Calculated properties

r²SCAN+rVV10 predicts that a single Ni adatom on the Ir(110) surface (remark: this method missed its lab check on metal adatoms; the program warned about an electronic state; the slab's magnetism may be an artefact) has an adsorption energy from the free atom (negative if bound) of -4.912 eV. PBEsol on HSE06 geometries predicts that the carbon-silicon pair (C_O–Si_Hf) in polar orthorhombic HfO₂ (Pca2₁, orthorhombic) (charge +1, spin 1/2, on the O site with 4 Hf at a mean 2.18 Å, about C1 symmetry, nucleus: O with 3 Hf at 2.02 to 2.14 Å, 3.14 Å from the atom with the most spin) (remark: the electron may be partly the host's own) has an isotropic ¹⁷O hyperfine coupling a of -6.79 MHz, an axial ¹⁷O hyperfine coupling b (A∥ = a + 2b) of -3.34 MHz, a quadrupole coupling eQVzz/h of ¹⁷O of 0.98 MHz and a net spin on the atom (in its Voronoi cell) of 0.027 electrons. rev-vdW-DF2 predicts that the band of the bend of OH bonded to Si (the highest in wavenumber of 3 such; one mode per cell) at the reacting site after the step O-H* + SiH3(NiPr2) → O-SiH3* + HNiPr2 on amorphous SiO₂ surface carrying 4.1 × 10¹⁴ OH/cm² (1.5 nm² supercell) (remark: not checked against measurements; one small patch, and a learned potential made the glass; the product may have lower forms) has an infrared intensity (per cell, field normal to the surface) of 18 km/mol. rev-vdW-DF2 gives outdiffusion of nitrogen at the NiAl(100) surface with Al termination (10.6 nitrogen adatoms per square nanometer (7 per cell), all left on the surface but the most weakly bound, which reaches its best buried site no deeper than 2.15 Å from its best site 2.15 to 4.3 Å down) (remark: not checked against measurements; not the effective barrier, as the route passes a lower minimum that would trap the atom) an energy of the saddle point relative to the starting site (without zero-point energy) of 2.76 eV. r²SCAN+rVV10 predicts that one adsorbed Ir atom on a (111)-oriented Pt substrate compressed by 1.5% along both in-plane directions has a distance to the nearest Pt atom (at its lowest site) of 2.46 Å, a height above the clean surface's outermost atom (at its lowest site) of 1.81 Å, a Bader charge (at its lowest site) of 0.14 e, a magnitude of its Hirshfeld spin moment (at its lowest site) of 1.38 μB and an energy in the hcp hollow less that in the fcc hollow of 0.162 eV. B3LYP-D4/C-PCM predicts that hydrolytic Si–N scission mediated by aqueous NH₃ in a Si(OH)₂F-NHSiH₃ cluster representing silicon nitride (explicit solvation by 3 further H2O, 1 mol dm⁻³ etchant, by an associative mechanism) (remark: this method missed its lab check; ωB97M-V's Si-N barriers are far below those from measured etch rates) has a Gibbs energy rise at 25 °C (between the two points that set ωB97M-V's barrier) of 42.6 kJ/mol. RPBE on r²SCAN geometries predicts that dissolved Mo in Pd2Si (P-62m) (rich limits set by the pure elements or spontaneous vacancies, ignoring other compounds) (remark: not checked against measurements; a lower, disordered structure isn't counted; this route is in doubt) has an equilibrium activation energy of diffusion as an interstitial, from its most stable site (Pd-rich) of 2.59 eV and an equilibrium activation energy of diffusion as an interstitial, from its most stable site (Si-rich) of 3.20 eV. HISS predicts that W on Ti's site in tetragonal SrTiO3 (I4/mcm) (net spin 0 μB at charge +2 and 1 μB at charge +1) (remark: depends on the cell's size; may include a distortion of the host itself; from an extrapolated curve; such values missed their lab check) has a relaxation energy (charge +1, from the geometry of charge +2) of 0.89 eV and a Huang Rhys factor (charge +1, from the geometry of charge +2) of 14. RPBE//rev-vdW-DF2 predicts that H loss from cyclo[CH(CH₂CH₃)CH₂CH₂CH₂CH₂]* to the surface, giving cyclo[C(CH₂CH₃)CH₂CH₂CH₂CH₂]* + H*, on Co/Si-terminated CoSi₂(110) (remark: the reactant is unbound in this method, so this means little) has an activation barrier from the adsorbed reactant of 1.43 eV. harmonic transition-state theory on rev-vdW-DF2 predicts that the loss of one O atom from adsorbed RhO(CH₂CHCHCH₂) to the Rh(100) surface, leaving Rh(CH₂CHCHCH₂)* and O* (remark: this method missed its lab check on barriers) has a log10 of the forward rate constant in s⁻¹ (200 °C) of 10.8, a log10 of the forward rate constant in s⁻¹ (300 °C) of 11.3, a log10 of the forward rate constant in s⁻¹ (400 °C) of 11.6 and a log10 of the backward rate constant in s⁻¹ (300 °C, per site at unit coverages) of 10.4. DFT (PBEsol) gives perovskite SrZrO₃:Y,F (1 Y_Zr + 1 F_O per 8 f.u.) (stress-free P1 cell, most stable ordering found, pseudocubic frame with a ≤ b ≤ c) (remark: the same calculation in r2SCAN+rVV10 missed its lab check; the cell is polar, so this may be a frozen ferroelectric's response) a soft-mode frequency along a of 113 cm-1, a soft-mode frequency along b of 148 cm-1, a soft-mode frequency along c of 143 cm-1, a soft-mode share of the ionic permittivity along a of 0.15, a soft-mode share of the ionic permittivity along b of 0.10 and a soft-mode share of the ionic permittivity along c of 0.10. r²SCAN+rVV10 predicts that a 6-layer stack of WS2 in AbA BcB CaC AbA BcB AbA stacking (sites lettered from the bottom, anions in capitals) has a spacing between the facing atomic planes of layers 1 and 2 (from the bottom) of 3.130 Å, a spacing between the facing atomic planes of layers 2 and 3 (from the bottom) of 3.119 Å, a spacing between the facing atomic planes of layers 3 and 4 (from the bottom) of 3.118 Å, a spacing between the facing atomic planes of layers 4 and 5 (from the bottom) of 3.119 Å and a spacing between the facing atomic planes of layers 5 and 6 (from the bottom) of 3.131 Å. r²SCAN on HSE06 geometries gives a molybdenum dopant on a silicon site (Mo_Si) in beta-SiC (3C polytype, charge 0, spin 1, about Td symmetry, nucleus: Mo with 4 C at 2.03 Å, part of the defect and with the most spin) (remark: not checked against measurements) a quadrupole coupling eQVzz/h of ⁹⁵Mo of 0.00 MHz. DFT (r2SCAN) predicts that a Zn atom (with a share of the trapped electrons; neighbours O at 1.94, 1.99 and 2.09 Å; nearest metal Ga at 2.45 Å; 1.84 Å from the defect) at an O vacancy (charge 0; the missing O was bonded to 1 In, 1 Ga and 1 Zn; nearest metals Ga at 1.7 Å, Zn at 1.8 Å, Zn at 2.6 Å, In at 2.9 Å and Ga at 3.7 Å) in amorphous In-Ga-Zn oxide (In:Ga:Zn = 2:1:2) (remark: not checked against measurements; a learned potential made the glass; with the core hole its sign may differ) has an initial-state Zn 1s binding-energy shift (relative to its element's mean in the defect-free film) of 0.38 eV and an initial-state Zn 1s binding-energy shift (relative to the same atom without the defect) of 0.31 eV. DFT (r2SCAN) predicts that an unsupported nanowire of diameter 0.47 nm with its axis along [100], made of Ni₂Si (Pnma, orthorhombic) (modeled as a periodic Ni₅Si₃ cell of 8 atoms) (remark: magnetic here, unlike the bulk, perhaps spuriously; functionals differ widely on its moments) has a density of states at the Fermi level of 0.465 states/(eV atom). PBE0-D3(BJ) on r²SCAN+rVV10 geometries gives the reaction Mg-O + NH3 → Mg-NH2 + H-O of one molecule with one Mg-O bond in amorphous CaMgSi2O6 (at one 2.19 Å bond picked as typical, with the attacked Mg bonded to 6 O, and the leaving O to 1 Si, 2 Mg and 1 Ca at angles of 93°, 113° and 138° to the bond) (remark: a learned potential made the glass) a computed gap of the cell at Γ (before the molecule comes) of 6.69 eV, a computed gap of the cell at Γ (with the molecule beside it, before it reacts) of 6.65 eV, a computed gap of the cell at Γ (at the transition state) of 6.39 eV and a computed gap of the cell at Γ (in the product) of 6.00 eV. transition-state theory on rev-vdW-DF2//r²SCAN+rVV10 gives the etch step NF3(g) → F (on 1 Si) + NF2 (on 1 Ge) (NF3 breaking its N-F bond) on adsorbate-free Si₀.₅Ge₀.₅(100)-p(2×2) (buckled dimers) (1.22 nm² supercell) (remark: not checked against measurements; one random arrangement of the alloy) a log10 of the rate of crossing the barrier in s⁻¹ (from the gas at 1 Torr, per free site, 25 °C) of 3.3, a log10 of the rate of crossing the barrier in s⁻¹ (from the gas at 1 Torr, per free site, 250 °C) of 3.0, a log10 of the rate of crossing the barrier in s⁻¹ (from the gas at 1 Torr, per free site, 600 °C) of 3.0 and a log10 of the rate constant of crossing the barrier in s⁻¹ (from the adsorbed state, 25 °C) of 11.9. a mean-field microkinetic model on r²SCAN+rVV10//rev-vdW-DF2 (worse than guessing on published processes) predicts that thermal Ni(EtCp)2/O₂ ALD of Ni on Ni(111) (doses: 10 Pa for 2 s then 100 Pa for 10 s, with 5 s purges) (remark: this model missed its lab check; the growth of metal is probably false, as such processes give oxides; the model has no sink for the precursor's carbon, so any that stays limits growth; saturation is unsure, as dense layers rebuild the surface; no growth of Ni, with solid NiO favoured; that may be false, as this functional puts deposition too far uphill) has a net Ni growth per cycle (100 °C) of 0.00 atoms/nm². DFT (r2SCAN) gives polar orthorhombic (Pca21) HfO2 with Lu on 6.25% of the cation sites and compensating vacancies on 1.56% of the O sites (clamped to the polar phase's (111) plane at +2% biaxial strain, in its own lowest orientation, one quasi-random Hf30Lu2O63 cell) (remark: not checked against measurements) an energy relative to the polar Pca21 film of 0.0 meV per formula unit. one-shot HSE06 on r²SCAN+rVV10 orbitals and geometries predicts that a freestanding (001)-oriented Hf₀.₅Zr₀.₅O₂ thin film 3 cation layers thick, cut from the ferroelectric orthorhombic Pca2_1 phase (polar axis [001], Hf planes alternating with Zr planes, 1×2 cell, 1 × (O²⁻ adsorbed on the + face, O²⁻ removed from the − face) per 53 Å² cell) (remark: not checked against measurements; it may have no barrier to the lower form; only metastable) has a surface energy (mean of both faces) of 1.85 J/m2 and an energy relative to the bulk monoclinic (P21/c) phase of 1083.3 meV per cation. optB88-vdW//rev-vdW-DF2 predicts that the reaction Cu(hfac)(vtms)(g) + 21/16 O2(g) → Cu(s) + vtms(g) + 5/4 CF4(g) + 7/8 CO2(g) + 23/8 CO(g) + HF(g) (hfac: hexafluoroacetylacetonate, vtms: vinyltrimethylsilane, SiC5H12) (remark: this method missed its lab check, putting depositions too far uphill) has an electronic reaction energy of -3.45 eV, a reaction free energy with each gas at 1 bar (200 °C) of -7.27 eV, a reaction free energy with each gas at 1 bar (300 °C) of -8.01 eV and a reaction free energy with each gas at 1 bar (400 °C) of -8.73 eV. r²SCAN+rVV10 predicts that a vacant O site near the amorphous SiO₂/monolayer MoS₂ interface (d = 7.3 Å from interface 2 into a-SiO₂, local coordination 2 × Si) (remark: one site in one model; shallow levels aren't counted) has a stable charge across the gap of monolayer MoS2 of 0.00 e. ωB97M-V/SMD//B3LYP-D4 with no outer waters predicts that [Pt(C₅H₇O₂)(OH)(H₂O)](aq) (square planar, singlet, ligand bound by 2 carbonyl O; ligand, in any protonation state: acetylacetonate) (remark: a structure keeps a stray imaginary mode) has an intrinsic atomic orbital charge on Pt of 0.88 e, an intrinsic atomic orbital charge on the acetylacetonate ligand of -0.44 e, an intrinsic atomic orbital charge on the water ligand of 0.20 e, an intrinsic atomic orbital charge on the hydroxide ligand of -0.64 e and an intrinsic atomic orbital charge on the most positive H of 0.449 e. a mean-field microkinetic model on rev-vdW-DF2 (worse than guessing on published processes) predicts that thermal ALD of Ni2Al3 on Al-terminated Ni2Al3(10-11) from Ni(tmeda)Cl2, then Al(N(CH3)2)3, then H2 (doses: 10 Pa for 2 s then 100 Pa for 10 s then 100 Pa for 10 s, with 5 s purges, tmeda: tetramethylethylenediamine) (remark: this model missed its lab check; the precursor already loosens a ligand as it lands; the model has no sink for the precursor's carbon, so any that stays limits growth; self-limited growth, off the film's composition, with solid C favoured) has a net Al growth per cycle (300 °C) of 1.1 atoms/nm² and a net Ni growth per cycle (300 °C) of 3.0 atoms/nm². transition-state theory with Eckart tunneling on PW6B95-D3(BJ)//ωB97X-D3(BJ) gives the gas-phase protolysis Sn(CH3O)2(CH3)2 + CH3OH → Sn(CH3O)3(CH3) + CH4 (remark: the same calculation in ωB97M-V missed its lab check on rates) a log10 of the rate constant in cm³ molecule⁻¹ s⁻¹ (100 °C, high-pressure limit) of -31.7, a log10 of the rate constant in cm³ molecule⁻¹ s⁻¹ (200 °C, high-pressure limit) of -28.2, a log10 of the rate constant in cm³ molecule⁻¹ s⁻¹ (300 °C, high-pressure limit) of -25.8 and a log10 of the rate constant in cm³ molecule⁻¹ s⁻¹ (400 °C, high-pressure limit) of -24.1. r²SCAN+rVV10 with HSE06 band edges gives a palladium dopant on a bismuth site (Pd_Bi) in rhombohedral Bi₂Te₃ (R-3m, rhombohedral) (remark: this method missed its lab check on levels) a zero phonon line (hole capture at charge -1) of 0.51 eV, a relaxation energy (hole capture at charge -1) of 0.21 eV, a mean phonon energy (hole capture at charge -1) of 8 meV, a lower bound on the Huang Rhys factor (hole capture at charge -1) of 25.4, a classical barrier to nonradiative capture (hole capture at charge -1) of 0.11 eV and an emission width at 300 K (hole capture at charge -1) of 0.24 eV. RPBE//rev-vdW-DF2 predicts that Si₂H₆* → SiH₃SiH₂* + H* on NiSi₂(111), Si-terminated, 5.2 CH₂CHCH₂ nm⁻² precoverage (1.15 nm² surface supercell) (remark: the layer has a lower arrangement that the search missed; the surface itself rearranges; counts from the reactant's rearranged layer; the search may have missed a lower arrangement of the layer) has an energy of the transition state relative to the gas-phase reactant of 2.24 eV and an energy of the transition state less that on the clean surface, both relative to the gas of 1.37 eV. transition-state theory with Eckart tunneling on PW6B95-D3(BJ)//ωB97X-D3(BJ) gives the vapor-phase ligand metathesis of MoH₂Cl₂ with BH₃ giving MoH₃Cl and BH₂Cl (remark: not checked against measurements; in ωB97M-V at 300 °C it's limited by the products' separation, so only an upper bound; overstated, as the saddle lies below the reactants; the pair may be trapped as a complex) a log10 of the rate constant in cm³ molecule⁻¹ s⁻¹ (100 °C, high-pressure limit) of -16.5, a log10 of the rate constant in cm³ molecule⁻¹ s⁻¹ (200 °C, high-pressure limit) of -14.9, a log10 of the rate constant in cm³ molecule⁻¹ s⁻¹ (300 °C, high-pressure limit) of -13.8 and a log10 of the rate constant in cm³ molecule⁻¹ s⁻¹ (400 °C, high-pressure limit) of -13.0. ωB97M-V//ωB97X-D3(BJ) predicts that the gas-phase protolytic ligand exchange Si(CH₃)₂(N(CH₃)₂)(OH) + H₂O → Si(CH₃)(N(CH₃)₂)(OH)₂ + CH₄ (remark: this method missed its lab check on activation energies) has an activation enthalpy at 298 K (from separated reactants, singlet path) of 170.1 kJ/mol. RPBE//rev-vdW-DF2 gives NH₂* on Al/Cu-terminated θ-CuAl₂(101) (1.41 nm² surface supercell) (remark: not checked against measurements; at best metastable in rev-vdW-DF2; may be far too high, as forms that rebuild the surface were set aside) a mean formation energy per adsorbate (11.4 per nm², against NH3(g) and H2(g)) of -0.05 eV and a mean formation energy per adsorbate (12.8 per nm², against NH3(g) and H2(g)) of 0.13 eV. LAK on r²SCAN geometries gives InN (P63mc) with Se on 2.78% of the N sites (8.9×10²⁰ cm⁻³) (periodic array of neutral dopants, at the undoped r2SCAN lattice, no spin-orbit coupling) (remark: not checked against measurements) a dopant scattering potential for electrons (rms matrix element times cell volume, between states 0.55 Å⁻¹ apart and 1.44 eV from the band edge) of 35 eV Å³. LAK on r²SCAN geometries gives an O atom (bonded to 2 Ga and 1 Zn; 3.55 Å from the defect) at an O vacancy holding one H (charge -1; as H on metal; the missing O was bonded to 3 Ga; nearest metals Ga at 1.5 Å, Ga at 1.5 Å, Ga at 1.8 Å, Ga at 3.3 Å and Ga at 3.5 Å) in amorphous Ga-Zn oxide (Ga:Zn = 5:1) (remark: such values missed their lab check; a learned potential made the glass; metals trap two of the electrons) a quadrupole coupling C_Q of ¹⁷O of 5.89 MHz.